Simulation summary

O₂ as a molecular interstitial in an amorphous oxide with cation composition In:Zn = 2:1, sites beside voids, averaged; r²SCAN (remark: a learned potential made the glass; not checked against measurements, and a related check on crystals missed); transition level below conduction band (0/-2): 0.24 eV; transition level below conduction band (0/-1): 0.37 eV; transition level below conduction band (-1/-2): 0.10 eV
single Cu adatom on Mo(110) with Ru in a quarter of its top layer; transition-state theory on PBEsol with r2SCAN+rVV10's prefactor (remark: not checked against measurements; the added element's arrangement is assumed); rate per path of hopping in the easiest direction (25 °C): 430000 s⁻¹; rate per path of hopping in the easiest direction (100 °C): 9.1e+06 s⁻¹; rate per path of hopping in the easiest direction (250 °C): 3e+08 s⁻¹; rate per path of hopping in the easiest direction (400 °C): 2.1e+09 s⁻¹
overlayer of Br atoms on the mixed Si/Ti termination of C54-type TiSi₂(131) (axes chosen so that a < b < c), simulation cell of 1.11 nm² in the surface plane; rev-vdW-DF2 (remark: not checked against measurements; the surface itself rearranges); mean formation energy per adsorbate (10.9 per nm², against Br2(g)): -1.37 eV
β-Si₃N₄(0001) with surface densities of 6.0 nm⁻² for NH₂ and 6.0 nm⁻² for NH, band of the N-H stretch of NH bonded to two Si (one mode per cell) at the reacting site after the step N-H* + MoCl5 → N-MoCl4* + HCl, lateral cell size 1.5 nm²; rev-vdW-DF2 (remark: such values missed their lab check in r2SCAN+rVV10; the product may have lower forms); harmonic wavenumber: 3369 cm-1
methylated amorphous SiO₂ with 2.8 Si-CH₃/nm² and 1.4 OH/nm² (model of SiOCH), reaction O-H* + Ru(EtCp)2 → O-Ru(EtCp)* + EtCpH (Ru(EtCp)2 = bis(ethylcyclopentadienyl)ruthenium) at a full inhibitor layer of bis(dimethylamino)dimethylsilane (bound by SiMe2(NMe2)2 + H* → SiC4H12N* + C2H7N; 0.7 per nm²), lateral cell area: 1.45 nm²; rev-vdW-DF2//r2SCAN+rVV10 (remark: not checked against measurements; one patch of a glass that a learned potential made; the slab may have a lower form); reaction energy (from the separated reactants to the adsorbed products): 0.96 eV; reaction energy (from the separated reactants to the separated products): 2.39 eV
free-standing (001) slab of monoclinic (P21/c) HfO₂ with 6 cation layers, 1 × 3 O removed and 1 × 2 N added per 26 Å² of each surface; r2SCAN on r2SCAN+rVV10 geometries (remark: not checked against measurements); surface energy (mean of both faces, relative to the crystal and free NH3 and H2O at 0 K): 5.10 J/m2; energy relative to the bulk monoclinic (P21/c) phase and free NH3 and H2O at 0 K: 1398.8 meV per cation; energy change from the bare film (per 3 O replaced by 2 N, taking up NH3 and giving off H2O, negative if favorable): 5.485 eV; magnitude of the difference between its faces' vacuum levels: 0.00 eV
H transfer from adsorbed SiHOC(CH₃)(CHC(CH₃)(O)) to the Si-terminated (011) surface of MnP-type RhSi (lattice constants b < a < c) to form SiOC(CH₃)(CHC(CH₃)(O))* and H*; rev-vdW-DF2 (remark: this method missed its lab check); activation barrier from the adsorbed reactant: 0.82 eV
amorphous InGaZnO4 of low density (5.24 g/cm³), In atom (bonded to 5 O; 3.31 Å from the defect) at an O vacancy holding one H (charge +1; as H on metal; the missing O was bonded to 2 In and 2 Zn; nearest metals In at 2.2 Å, Zn at 2.3 Å, Zn at 3.2 Å, In at 3.3 Å and Ga at 3.5 Å); r²SCAN (remark: not checked against measurements; a learned potential made the glass; includes a lasting rearrangement of the glass; without the cell's charged background, about 0.2 eV higher per unit of positive charge; with the core hole its sign may differ); initial-state In 1s binding-energy shift (relative to its element's mean in the defect-free film): 0.42 eV; initial-state In 1s binding-energy shift (relative to the same atom without the defect): -0.11 eV
clean vicinal Si(001)-2×1 with rebonded SB steps, reaction Si3H8(g) → SiH(SiH3)2* + H* (dissociative adsorption) at the two atoms of the upper terrace's last dimer (bare Si and bare Si), 4.73 nm² slab cell; rev-vdW-DF2//r2SCAN+rVV10 (remark: not checked against measurements; the steps were kept buckled, though a level form with spins is lower in some methods); adsorption energy before reaction (negative if bound): -0.82 eV; reaction energy (from the separated reactants to the product): -2.28 eV
amorphous Al₂O₃ sandwiched between W(110) electrodes with 6.2 additional O atoms/nm², O atom (bonded to 2 Al at 1.84 to 1.85 Å and 1 W at 2.17 Å; 3.1 Å from the defect's centre; 2.2 Å into the amorphous Al2O3 from the electrode's outer plane) at Al on W's site (in the electrode's outer plane) in a stack; LAK ΔSCF on r2SCAN geometries (remark: atoms' shifts narrowly missed their lab check; one small model of the interface; the stack has a lower, rebuilt form; includes a wider rearrangement of the stack; the oxide's binding energies are probably too high); core-level O 1s binding energy (from the Fermi level, calibrated to one measured line): 530.50 eV
4H-carborundum (P6₃mc), gallium atom occupying a silicon lattice site (Ga(Si)), at the h site of Si, total magnetic moment 1 μ_B for q = 0 and 0 μ_B for q = -1; HSE06 (remark: the carrier changes its orbital on the way; from an extrapolated curve; such barriers missed their lab check, and real ones can be far lower); classical capture barrier from the configuration-coordinate curves (hole capture at charge -1): 0.00 eV
monoclinic tetraboron carbide (Cm), phosphorus atom occupying a carbon lattice site (P(C)), at the 2a Wyckoff position with 6 B nearest neighbours, average distance 1.74 Å; HSE06 (remark: the host's gap may be too narrow; this method missed its lab check); transition level above valence band (+1/-1): 2.99 eV; transition level below conduction band (+1/-1): 0.81 eV